{"compound": "La3Zn2Sb3O14", "space_group": "R-3m", "method": "r²SCAN", "electron band mass [m_e]": 0.39}
{"compound": "Tl2BaCr2O8", "space_group": "R-3m", "method": "r²SCAN", "electron band mass [m_e]": 7.30}